DFT results

Calculations on Y4CsGe5 in Cmcm, No. 63 with DFT-PBEsol yield a formation energy of -0.79 eV/atom.
With DFT-HSE06, we obtain for CuGa7Ti8O28 in P1 a formation energy of -2.45 eV/atom.